Computed values

With rMS-RPBEl, we obtain for a neutral Ti-on-Ta antisite defect (site 1 of 2) in TiTaC (R3m, no. 160) (24-atom simulation cell) a N(E) within ~0.4 eV of E<sub>F</sub> of 0.624 states/eV per atom.

With DFT (PBEsol), we obtain for the (100) surface of U2Ni2In (P4/mbm) (7.4 Å film) (remark: doubtful) a largest on-site spin moment of 2.216 μB.

With BEEF-vdW, we obtain for YZr<sub>2</sub>N<sub>3</sub>(10-10) (P-3m1, no. 164) (film thickness 14.2 Å) a workfunction of 4.08 eV.

With DFT (PBEsol), we obtain for La on the Sc site in a sheet of ScInS<sub>3</sub> (1 out of 4) (remark: doubtful) an ionization potential of 6.36 eV.